Simulation summary

The (110) surface of AlCu [P4/mmm] (7.9 Å film) was studied in RPBE+D3, where its work function equals 4.43 eV.
Within r²SCAN, the (001) facet of Li₄NH [I4₁/a, tetragonal] (film thickness 7.4 Å) is found to have an electron affinity of 1.25 eV.
Within revPBE, Li₃TlTe₂Se [P4/mmm, tetragonal] is found to have a formation energy of -0.57 eV/atom.
Within PET-OMat-S+D3(BJ) (machine-learned potential), the (11-20) surface of Ga4AlSb5 [R3m] (6.6 Å film) is found to have a surface energy of 0.69 J/m2.
Within PBE+D4, the (112̄0) facet of ordered CdS₀.₅Se₀.₅ [R3m, rhombohedral] (film thickness 4.2 Å) is found to have an ionization potential of 5.79 eV.
Within GGA-PBEsol, ordered ZnSn₀.₂₅Ge₀.₂₅Si₀.₅N₂ [P1, triclinic] is found to have a density of 5.712 g/cm³, a mean distance to the nearest neighbour of 1.858 Å, a lattice constant a of 5.180 Å, a lattice constant b of 5.430 Å, a lattice constant c of 6.419 Å and a mean distance from Ge to its 4 nearest neighbours of 1.866 Å.
Within GGA-PBEsol, the (100) facet of AgCu₂Sn [Pmn2₁, orthorhombic] (film thickness 4.4 Å) is found to have a surface energy of 0.93 J/m2.
Within PET-OMAD-S (machine-learned potential), the (100) facet of B19 WIr (film thickness 6.7 Å) is found to have a surface energy of 2.95 J/m2.
The (010) facet of ordered NbW₀.₅Mo₁.₅ [Cmm2, orthorhombic] (film thickness 6.8 Å) was studied in GGA-PBEsol, where its surface energy equals 3.04 J/m2.
Within RPBE, a substitutional Co impurity at the Fe site in CrFeB₄ [P6̄m2, hexagonal] (on 1 of 4 sublattice sites) is found to have a density of states within about 0.4 eV of the Fermi level of 0.472 states/eV per atom.
Within revPBE+D3(BJ), Li₃AgF₄ [Im3̄m, cubic] (remark: doubtful) is found to have a hole mass (harmonic mean over directions) of 1.228 m_e.
In substituting for Sc in ScAlO3 [R32] (1 in 8) was studied in r²SCAN (remark: doubtful: it includes the strain energy of another functional's geometry), where its substitution energy equals 5.08 eV.
HfO₂ [P4₂/nmc, tetragonal] was studied in r²SCAN (remark: doubtful: it includes the strain energy of another functional's geometry), where its formation energy equals -3.88 eV/atom. Experiment gives HfO2 (monoclinic, P21/c) a formation enthalpy of -1113 kJ/mol (298 K).
Within rev-vdW-DF2, an isolated sheet of orthorhombic GeS (1-layer slab) is found to have a mean distance to the nearest neighbour of 2.417 Å, a height between the outermost atoms of 2.601 Å, a lattice constant a of 3.660 Å and a lattice constant b of 4.354 Å.
Within HSE06@PBE, an isolated sheet of GaAsP₂Se₆ [R3, rhombohedral] (2 layers thick) is found to have a calculated band gap of 1.32 eV.
Within GGA-PBEsol, a substitutional Cu impurity at the Mg site in LaMg₂Al₃ [P6/mmm, hexagonal] (on 1 of 12 sublattice sites) is found to have a lattice constant a of 5.676 Å, a lattice constant c of 4.542 Å, a mean distance from the doped site to its 6 nearest neighbours of 2.684 Å and a change in volume per atom of -1.737 %.
Within r²SCAN, Ag6InSn [P4/mmm] (remark: doubtful) is found to have a density of states within about 0.4 eV of the Fermi level of 0.244 states/eV per atom.
Within GGA-PBEsol, ordered Na₀.₂₅Li₀.₇₅F [Pm3̄m, cubic] (remark: doubtful: it includes the strain energy of another functional's geometry) is found to have an energy of mixing from LiF and NaF in the Fm-3m structure of 76.23 meV/atom.
Within GGA-PBE, a (101̄0) surface slab of ZrN (approx. thickness 8 Å, Ti instead of the outermost Zr) is found to have a density of states within about 0.2 eV of the Fermi level of 0.378 states/eV per atom.
γ-TiCu was studied in GGA-PBEsol, where its density of states within about 0.2 eV of the Fermi level equals 0.626 states/eV per atom and its mean Fermi velocity equals 3.791 10⁵ m/s.
Within SevenNet-l3i5 (machine-learned potential), VMoN2 [P-3m1] is found to have a volume of 9.5 Å³/atom.
A neutral H monovacancy in perovskite KMgH₃ (40-site supercell) was studied in GGA-PBE, where its largest spin moment on one atom equals 0.034 μB.
Within GGA-PBEsol, a substitutional In impurity at the Ru site in pyrite-type RuTe₂ (25% In substitution) is found to have a density of states within about 0.4 eV of the Fermi level of 0.416 states/eV per atom.
Within WC, the (112̄0) facet of InAl₂AsSb₂ [P3m1, trigonal] (film thickness 4.4 Å) (remark: doubtful: it includes the strain energy of another functional's geometry) is found to have a surface energy of 0.45 J/m2.